DFT results

Compound; System; Method; Remark; Energy of the reaction's starting state measured from an isolated uncharged dangling bond, H2 in vacuum and a hole at the In0.5Ga0.5As valence-band top [eV]; Transition state energy (ETS) with respect to the isolated neutral DB, gaseous H2 and a hole at the In0.5Ga0.5As valence band edge [eV]; Energy of the final state with respect to the bare neutral dangling bond, a free H2 molecule and a hole at the In0.5Ga0.5As valence band maximum [eV]
As dangling bond (backed by one Al, one Ga and one In) near the interface of Al2O3 on As-terminated In0.5Ga0.5As(001); 1.1 Å into the In0.5Ga0.5As from interface 1, the upper As-terminated (001) face of In0.5Ga0.5As against Al2O3, total charge +1, reaction: As-H + H on an anion → bare As + H2; r2SCAN meta-GGA; "one path at one site in one model; the bonds that change differ from those named; not checked against measurements"; -0.18; 0.74; -0.01